r²SCAN on HSE06 geometries run on bixbyite In2O3, Cr on the In site, charge +2, spin 1/2, on the In site with 6 O at a mean 2.19 Å, about C2 symmetry, nucleus: In with 5 O at 2.14 to 2.17 Å, 3.47 Å from the atom with the most spin, mean of 2 alike finished: quadrupolar coupling constant C_Q of ¹¹⁵In = 238 MHz, Voronoi spin population of the atom = 0.002 electrons
r²SCAN on HSE06 geometries run on monoclinic HfO2 (space group P21/c), In on Hf's site next to Sn on Hf's site, charge 0, spin 1/2, about C1 symmetry, nucleus: In with 7 O at 2.10 to 2.38 Å, part of the defect, 2.22 Å from the atom with the most spin (remark: a lower, rearranged state exists) finished: quadrupolar coupling constant C_Q of ¹¹⁵In = 103 MHz, Voronoi spin population of the atom = -0.005 electrons
r²SCAN on HSE06 geometries run on ZnGaInO4 (space group P2/m), Re on the Ga site, Ga and Zn ordered in rows, charge +1, spin 3/2, about C1 symmetry, nucleus: In with 6 O at 2.14 to 2.24 Å, 3.64 Å from the atom with the most spin finished: quadrupolar coupling constant C_Q of ¹¹⁵In = 147 MHz, Voronoi spin population of the atom = 0.007 electrons